First-principles data

Task: estimate the r2SCAN with HSE06 band edges result for a Cu antisite on the Bi site (Cu_Bi) in bismuth copper tungsten oxide BiCuW2O8 in P-1 (in the growth environment that most promotes this defect) (remark: further charges may be stable).
Answer: formation energy E_f of the defect with charge -1 for a Fermi level at the top of the valence band 1.29 eV and formation energy E_f of the defect with charge -2 for a Fermi level at the top of the valence band 2.20 eV

Q: What does HSE06 give for FeSb2Se4 in C2/m?
A: The computed bandgap in the monolayer limit is 1.83 eV.

Task: estimate the r2SCAN+rVV10 result for the (111) face of strontium calcium tin telluride Sr2CaSnTe4 in P2/m (Sr2CaSnTe4-terminated, with Sr2CaSnTe4 beneath).
Answer: tensile surface stress τ averaged over in-plane directions 0.5 N/m

Task: estimate the HSE06 result for the (100) face of hashemite (BaCrO4) (BaO-terminated, with O beneath, from the bulk band edges).
Answer: CBM depth below vacuum 2.4 eV

Task: estimate the HSE06 result for the (0001) face of 1T-SnS2 (S-terminated, with Sn beneath, from the bulk band edges).
Answer: CBM depth below vacuum 5.0 eV
Experiment gives SnS2 (P-3m1) an electron affinity of 4.16 eV (single crystal, 300 K, slight surface contamination, possible band bending, XPS and IPES).

Q: What does r2SCAN+rVV10 with HSE06 band edges give for interstitial Zn in ZnAs2O4 in P21/c (in the growth that favours it most) (remark: further charges may be stable)?
A: The formation energy with the Fermi level at midgap is 2.93 eV.

Task: estimate the r2SCAN with HSE06 band edges result for the Na self-interstitial (Na_i) in NaPO3NH3 in P63 (atomic chemical potentials pinned by the products of host decomposition) (remark: further charges may be stable).
Answer: formation energy with the Fermi level at midgap 1.77 eV

Task: estimate the r2SCAN result for the (041) face of scandium rhodium boride Sc2RhB6 in Pbam (B-terminated, with RhB2 beneath).
Answer: outward displacement of the outermost B atoms relative to the slab centre -0.15 Å

Q: What does HSE06 give for the (0001) surface of SrMnIrO6 in P312 (ending in half a plane of Sr over 3 O, from the bulk band edges)?
A: The CBM depth below vacuum is 2.6 eV.

Q: What does r2SCAN+U give for the (11-1) surface of Ni3Se4O10Cl2 in C2/m (ending in Cl over Ni)?
A: The outward displacement of the outermost Cl atoms relative to the slab centre is -0.05 Å.

Task: estimate the r2SCAN result for a self-trapped hole polaron in β-Mg2Si (remark: no self-trapped carrier was found).
Answer: E_ST 0.00 eV

Task: estimate the r2SCAN with HSE06 band edges result for F on Se's site in Y3CuGeSe7 in P63 (site 6c at 0.11 0.26 0.45, in the growth that favours it most).
Answer: formation energy with the Fermi level at midgap 1.58 eV

Q: What does r2SCAN give for BeGeP2 in I-42d?
A: The ΔH_f is -0.3 eV per atom.

Task: estimate the r2SCAN+rVV10 with HSE06 band edges result for the Se vacancy (V_Se) in ordered ZnTe0.5Se0.5 in R3m.
Answer: trap level E_t − E_v (2+/0) 0.59 eV and trap depth E_c − E_t (2+/0) 0.96 eV

Task: estimate the r2SCAN with HSE06 band edges result for a F-for-O substitution (F_O) in tantalum vanadium oxide TaVO5 in P21/c (crystallographic site 4e, x/a = 0.01, y/b = 0.52, z/c = 0.26) (remark: further charges may be stable).
Answer: unpaired-spin count for q = +1 0.00 and unpaired-spin count for q = 0 1

Q: What does r2SCAN give for the (101) face of La-Pd-In compound LaPd4In2 in I4/mmm (terminated by 2 Pd, with In beneath)?
A: The outward displacement of the outermost Pd atoms relative to the slab centre is -0.18 Å.